Calculated properties

When the point defect Ga_Al (next to 3 Al and 8 Cu) in η2-AlCu (dopant: Ga, 10%) is calculated with LDA, the density of states N(E) averaged over approximately EF ± 0.4 eV is 0.214 states/eV per atom.

When tetragonal Ca3Cl2Cu2O4 (space group I4/mmm, #139) is calculated with PBE (remark: doubtful), the density of states N(E) averaged over approximately EF ± 0.4 eV is 0.146 states/eV per atom.